Calculated properties

formula, symmetry, system, method, remark, result
monoclinic Li₄Sc₃InTe₈, "C2/m, No. 12", -, PET-OMAD-S (machine-learned potential), -, bulk elastic modulus 43 GPa
cubic NiSn₂, "Fm3̄m, No. 225", -, GGA-PBEsol, doubtful, average DOS within approximately ±0.4 eV of the Fermi level 0.366 states/eV per atom
tetragonal CaMgYZn, "P4mm, No. 99", -, PET-OMAD-S (machine-learned potential), -, E_f -0.20 eV atom⁻¹
monoclinic CuMoO₄, "C2/c, No. 15", -, PBEsol+DMFT, -, largest long-lived d-shell local moment in the paramagnetic state 0.801 μB; highest instantaneous on-site magnetic moment of the d electrons 0.928 μB
monoclinic ZnGe₂O₅, "C2/c, No. 15", -, N12, -, E_f -1.65 eV atom⁻¹
YIr₄Ga₆, -, "(001)-oriented film, about 9 Å thick (on the ordered crystal's own axes), with Al for the outermost Ga", HSE, -, calculated bandgap 0.00 eV
orthorhombic TiTa, "Cmmm, No. 65", "(010) face, 8.0 Å film", HSE, -, calculated bandgap 0.00 eV
Sr2ZnGa2, C2/m, "(010) surface, 9.4 Å film", MACE-MPA-0 (machine-learned potential), -, E_surf 0.64 J/m2
perovskite SrHfS3, Pnma, -, r²SCAN, -, E_f -2.11 eV atom⁻¹
monoclinic Sn₆S₂SeTe₃, "C2/m, No. 12", "P_Te defect (site 2 of 2), 1 in 9", mBEEF, doubtful: it includes the strain energy of another functional's geometry, ΔE_sub 0.57 eV
tetragonal WSiO₄, "I4₁md, No. 109", -, WC, doubtful: it includes the strain energy of another functional's geometry, mixing energy relative to SiO₂ and WO₂ in the P42/mnm structure 184.7 meV per atom
monoclinic C₃N₂H₄I, "C2/m, No. 12", "isolated sheet, 2 layers", r2SCAN+D4, -, me* 5.65 m_0
rhombohedral HfTaC₂, "R3̄m, No. 166", "neutral Va_Ta defect, 28-atom cell, from the pure elements", GGA-PBEsol, -, formation energy 6.68 eV
orthorhombic Ag₂GeSSe₂, "Cmc2₁, No. 36", "(100) face, 12.1 Å film", HISS, -, calculated Eg (direct) 2.112 eV
TaV3Ga2C2, P3m1, "(11-20) surface, 7.4 Å film", BLYP, -, average DOS within approximately ±0.2 eV of the Fermi level 0.737 states/eV per atom
monoclinic CsLiPbSe₂, "C2/m, No. 12", "(001) face, 9.8 Å film", r2SCAN+rVV10, -, E_vac − E_CBM 2.11 eV
hexagonal RbZnP, "P6̄m2, No. 187", "(112̄0) face, 8.1 Å film", DFT-LDA, doubtful: it includes the strain energy of another functional's geometry, E_surf 0.54 J/m2
BaSiF6, Fm-3m, "(110) surface, 12.1 Å film", HSE12+SOC, -, E_vac − E_CBM 1.93 eV
La2InBi5, Cmmm, "Ge substituting for In, 1 in 4", DFT-LDA, -, average DOS within approximately ±0.4 eV of the Fermi level 0.532 states/eV per atom
Ag2ClBr, Fmm2, "(100) surface, 16.8 Å film", N12-SX, doubtful: it includes the strain energy of another functional's geometry, E_surf 0.06 J/m2
cubic Ti₂MoAu, "Fm3̄m, No. 225", -, HISS, -, calculated bandgap 0.00 eV
tetragonal ordered Ga₀.₂Al₀.₈N, "I4̄, No. 82", -, PBEsol+D3(BJ), doubtful, me* 0.37 m_0
rhombohedral CaMgP₂Se₆, "R3, No. 146", "isolated sheet, 3 layers", HSE06+D3, -, valence band maximum below the vacuum level 6.87 eV
UAl3, Pm-3m, "(111) surface, 9.7 Å film", GGA-PBEsol, not the ground state; doubtful, E_surf 1.68 J/m2